DFT results

Al4CuRh in C2/m; DFT-r2SCAN; mean distance d_avg of the 10 nearest atoms from the Rh site: 2.664 Å